DFT results

r²SCAN+rVV10 run on CoCp(CO)2 adsorbed on aminated monoclinic HfO2(001), with 3.8 bridging NH2 and 3.8 bridging OH per nm², coverage 0.95 per nm², intact (remark: the surface is metastable, as it has a lower form; at best metastable, as a reacted form is lower in r2SCAN+rVV10) finished: shortest O-Hf bond length between adsorbate and surface = 2.75 Å, largest change in cobalt-carbon bond length on adsorption = 0.047 Å, largest change in C–C bond distance upon adsorption = -0.035 Å